First-principles data

CsRb3H4Se4 (P1), -2% uniaxial strain along [100] by DFT (r2SCAN) → strain energy 1.203 meV/atom, uniaxial stress σ (positive in tension) -0.647 GPa
Ba$_2$ZnSeO$_6$ (Fm-3m) by DFT (r2SCAN) (remark: doubtful: the gap is so narrow that the bands may be crossed or inverted) → calculated E$_g$ 0.1 eV
Lu$_2$ZrN$_3$ (P-3m1) by mBEEF → volume per atom 13 Å³/atom
PbZn$_3$S$_2$Se$_2$ (Pm) by hybrid DFT (HSE06) → calculated E$_g$ (direct) 2.644 eV
Pb$_2$Si$_3$ (R-3m) by r2SCAN+rVV10 → volume per atom 27 Å³/atom
PdNiCu$_4$ (P4/mmm) by SevenNet-l3i5 (machine-learned potential) → frequency of the lowest Γ-point optical mode (negative values denote imaginary frequencies) 90.62 1/cm
D03 Fe$_3$Ga (Fm-3m) by DFT-PBEsol (remark: doubtful) → net magnetization 1.5 μB per atom
ZnCd3C4N8 (R-3m) by hybrid DFT (HSE06) → calculated E$_g$ 3.4 eV
ScHfCu$_2$ (I4/mmm) by DFT (r2SCAN) → calculated density 8.661 g/cc, average nearest-neighbor distance ⟨d$_{NN}$⟩ 2.795 Å, a-axis lattice constant 4.563 Å, unit-cell parameter c 6.455 Å, mean Cu-site bond distance (CN = 14) 2.980 Å
V$_2$MoCr (F-43m), +1.5% equibiaxial strain in (001) by DFT (r2SCAN) → calculated density 7.684 g/cc, average nearest-neighbor distance ⟨d$_{NN}$⟩ 2.598 Å, shortest Cr nearest-neighbour distance 2.598 Å, distance from Cr to its farthest first-shell neighbor 2.598 Å, strain along the (001) plane normal -1.234 %
C11b Cr2Al (I4/mmm) by TM → electronic density of states near the Fermi level (within about 0.2 eV) 0.832 states/eV per atom, mean Fermi velocity ⟨v$_F$⟩ 2.801 10⁵ m/s
LiBeP (P4/nmm), +1.5% strain along [001], no Poisson relaxation by DFT-PBEsol → average nearest-neighbor distance ⟨d$_{NN}$⟩ 2.347 Å, shortest P nearest-neighbour distance 2.221 Å, distance from P to its farthest first-shell neighbor 2.221 Å